Simulation summary

- Rb₂CoSe₂ (rubidium cobalt selenide) (space group #72), neutral Co self-interstitial (Coᵢ), 30-atom cell, μi = μi(pure element): hybrid DFT (HSE06) (remark: not the ground state; doubtful: it includes the strain energy of another functional's geometry) formation energy E_f 1.81 eV
- In₈P₅As₃ (space group #156), neutral As vacancy (V_{As}) (site 2 of 3), 48-atom cell, μi = μi(pure element): hybrid DFT (HSE06) (remark: doubtful: it includes the strain energy of another functional's geometry) formation energy E_f 2.96 eV